Simulation summary

Calculations on EuCu2 (Imma) with r2SCAN yield a principal component of the electric field gradient at the europium site of -2.84 ×10²¹ V/m², an EFG asymmetry parameter η at the Eu site of 0.19, an unsigned quadrupole coupling constant (QCC) of Eu of 62.0 MHz, a highest NQR transition frequency for Eu of 18.5 MHz, a principal component of the electric field gradient at the copper site of 2.77 ×10²¹ V/m² and an EFG asymmetry parameter η at the Cu site of 0.32. With r2SCAN, we obtain for Cr2Ni6Ir (Fmmm) a principal component of the electric field gradient at the chromium site of 0.70 ×10²¹ V/m², an EFG asymmetry parameter η at the Cr site of 0.39, an unsigned quadrupole coupling constant (QCC) of Cr of 2.54 MHz and a highest NQR transition frequency for Cr of 1.30 MHz. With r²SCAN+U, we obtain for CsFePdF6 (P312) a principal component of the electric field gradient at the fluorine site of 6.94 ×10²¹ V/m² and an EFG asymmetry parameter η at the F site of 0.97. With r²SCAN+rVV10, we obtain for PoAt2Br6 (C2/c) a principal component of the electric field gradient at the polonium site of 19.0 ×10²¹ V/m², an EFG asymmetry parameter η at the Po site of 0.76, a principal component of the electric field gradient at the astatine site of 396 ×10²¹ V/m² and an EFG asymmetry parameter η at the At site of 0.01. Calculations on Y2Cu2Ga (Immm) with r2SCAN yield a principal component of the electric field gradient at the gallium site of 2.12 ×10²¹ V/m², an EFG asymmetry parameter η at the Ga site of 0.25, an unsigned quadrupole coupling constant (QCC) of Ga of 8.75 MHz and a highest NQR transition frequency for Ga of 4.42 MHz. With r2SCAN, we obtain for YIrSi (P21/c) a principal component of the electric field gradient at the yttrium site of -3.38 ×10²¹ V/m², an EFG asymmetry parameter η at the Y site of 0.54, a principal component of the electric field gradient at the silicon site of -3.54 ×10²¹ V/m² and an EFG asymmetry parameter η at the Si site of 0.63. With r2SCAN, we obtain for ScHf2ZnN (P4/mmm) a principal component of the electric field gradient at the nitrogen site of 0.37 ×10²¹ V/m², an EFG asymmetry parameter η at the N site of 0.00, an unsigned quadrupole coupling constant (QCC) of N of 0.183 MHz and a highest NQR transition frequency for N of 0.137 MHz. Calculations on Rh2ZnSi (P4/mmm) with r2SCAN yield a principal component of the electric field gradient at the rhodium site of 1.70 ×10²¹ V/m², an EFG asymmetry parameter η at the Rh site of 0.00, a principal component of the electric field gradient at the zinc site of 0.57 ×10²¹ V/m², an EFG asymmetry parameter η at the Zn site of 0.00, an unsigned quadrupole coupling constant (QCC) of Zn of 1.67 MHz and a highest NQR transition frequency for Zn of 0.501 MHz. Calculations on TaPd5Pt6 (Immm) with r2SCAN yield a principal component of the electric field gradient at the tantalum site of -5.20 ×10²¹ V/m², an EFG asymmetry parameter η at the Ta site of 0.37, an unsigned quadrupole coupling constant (QCC) of Ta of 398 MHz and a highest NQR transition frequency for Ta of 84.2 MHz. With r2SCAN, we obtain for CrNi5Rh2 (Pbam) a principal component of the electric field gradient at the chromium site of 2.12 ×10²¹ V/m², an EFG asymmetry parameter η at the Cr site of 0.03, an unsigned quadrupole coupling constant (QCC) of Cr of 7.67 MHz, a highest NQR transition frequency for Cr of 3.84 MHz, a principal component of the electric field gradient at the rhodium site of -3.21 ×10²¹ V/m² and an EFG asymmetry parameter η at the Rh site of 0.06. Calculations on AcInO2Se (P21/m) with r2SCAN yield a principal component of the electric field gradient at the indium site of -11.1 ×10²¹ V/m², an EFG asymmetry parameter η at the In site of 0.76, an unsigned quadrupole coupling constant (QCC) of In of 207 MHz, a highest NQR transition frequency for In of 32.8 MHz, a principal component of the electric field gradient at the actinium site of 17.2 ×10²¹ V/m² and an EFG asymmetry parameter η at the Ac site of 0.42. With r²SCAN+U, we obtain for FeTe3O7Br (P21/c) a principal component of the electric field gradient at the iron site of -3.06 ×10²¹ V/m², an EFG asymmetry parameter η at the Fe site of 0.80, a principal component of the electric field gradient at the bromine site of 5.03 ×10²¹ V/m², an EFG asymmetry parameter η at the Br site of 0.56, an unsigned quadrupole coupling constant (QCC) of Br of 37.5 MHz and a highest NQR transition frequency for Br of 19.7 MHz. Calculations on La2NiGaSi2 (Imm2) with r2SCAN yield a principal component of the electric field gradient at the nickel site of 7.78 ×10²¹ V/m², an EFG asymmetry parameter η at the Ni site of 0.25, an unsigned quadrupole coupling constant (QCC) of Ni of 30.5 MHz, a highest NQR transition frequency for Ni of 15.4 MHz, a principal component of the electric field gradient at the gallium site of 2.03 ×10²¹ V/m² and an EFG asymmetry parameter η at the Ga site of 0.46. Calculations on RbAgAl2I8 (P-3) with r²SCAN+rVV10 yield a principal component of the electric field gradient at the aluminum site of -0.146 ×10²¹ V/m², an EFG asymmetry parameter η at the Al site of 0.00, an unsigned quadrupole coupling constant (QCC) of Al of 0.517 MHz and a highest NQR transition frequency for Al of 0.155 MHz. Calculations on Rb4YbI6 (R-3c) with r²SCAN+rVV10 yield a principal component of the electric field gradient at the ytterbium site of -0.22 ×10²¹ V/m², an EFG asymmetry parameter η at the Yb site of 0.00, a principal component of the electric field gradient at the iodine site of 6.79 ×10²¹ V/m², an EFG asymmetry parameter η at the I site of 0.55, an unsigned quadrupole coupling constant (QCC) of I of 113 MHz and a highest NQR transition frequency for I of 32.2 MHz. With r2SCAN, we obtain for KCeP2S6 (P21/c) a principal component of the electric field gradient at the potassium site of 0.74 ×10²¹ V/m², an EFG asymmetry parameter η at the K site of 0.31, an unsigned quadrupole coupling constant (QCC) of K of 1.08 MHz and a highest NQR transition frequency for K of 0.547 MHz. Calculations on Y2Pd3AlGe4 (P-4m2) with r2SCAN yield a principal component of the electric field gradient at the yttrium site of 5.08 ×10²¹ V/m², an EFG asymmetry parameter η at the Y site of 0.07, a principal component of the electric field gradient at the aluminum site of -0.80 ×10²¹ V/m², an EFG asymmetry parameter η at the Al site of 0.00, an unsigned quadrupole coupling constant (QCC) of Al of 2.85 MHz and a highest NQR transition frequency for Al of 0.855 MHz. With r²SCAN+rVV10, we obtain for Tl2PbHfS4 (C2/c) a principal component of the electric field gradient at the thallium site of 7.13 ×10²¹ V/m², an EFG asymmetry parameter η at the Tl site of 0.96, a principal component of the electric field gradient at the lead site of 4.82 ×10²¹ V/m², an EFG asymmetry parameter η at the Pb site of 0.34, a principal component of the electric field gradient at the hafnium site of 1.67 ×10²¹ V/m² and an EFG asymmetry parameter η at the Hf site of 0.23. With r²SCAN+rVV10, we obtain for RbLi2SbS4 (I-42m) a principal component of the electric field gradient at the sulfur site of 19.3 ×10²¹ V/m², an EFG asymmetry parameter η at the S site of 0.21, an unsigned quadrupole coupling constant (QCC) of S of 32.4 MHz and a highest NQR transition frequency for S of 16.3 MHz. Calculations on SrCu4Sn12 (Im-3) with r2SCAN yield a principal component of the electric field gradient at the strontium site of 0.00 ×10²¹ V/m², a principal component of the electric field gradient at the copper site of 0.60 ×10²¹ V/m², an EFG asymmetry parameter η at the Cu site of 0.00, an unsigned quadrupole coupling constant (QCC) of Cu of 3.19 MHz, a highest NQR transition frequency for Cu of 1.60 MHz and a principal component of the electric field gradient at the tin site of 8.84 ×10²¹ V/m². With r²SCAN+rVV10, we obtain for C14H14Fe2O8Se (P-1) a principal component of the electric field gradient at the selenium site of 27.8 ×10²¹ V/m² and an EFG asymmetry parameter η at the Se site of 0.76. Calculations on Ca2AgPuO6 (C2/m) with r²SCAN+U yield a principal component of the electric field gradient at the silver site of 12.3 ×10²¹ V/m², an EFG asymmetry parameter η at the Ag site of 0.22, a principal component of the electric field gradient at the calcium site of -2.27 ×10²¹ V/m², an EFG asymmetry parameter η at the Ca site of 0.52, an unsigned quadrupole coupling constant (QCC) of Ca of 2.24 MHz and a highest NQR transition frequency for Ca of 0.466 MHz. Calculations on Bi2OS2 (P4/nmm) with r²SCAN+rVV10 yield a principal component of the electric field gradient at the oxygen site of -0.99 ×10²¹ V/m², an EFG asymmetry parameter η at the O site of 0.00, an unsigned quadrupole coupling constant (QCC) of O of 0.612 MHz and a highest NQR transition frequency for O of 0.183 MHz. Calculations on Ga5Sn (Cmmm) with r2SCAN yield a principal component of the electric field gradient at the tin site of 2.87 ×10²¹ V/m² and an EFG asymmetry parameter η at the Sn site of 0.64.